## Sc3Hf4Zr4 (Immm), (110) surface, 7.7 Å film
hybrid DFT (HSE06) results
remark: doubtful: it includes the strain energy of another functional's geometry
surface energy: 1.65 J/m²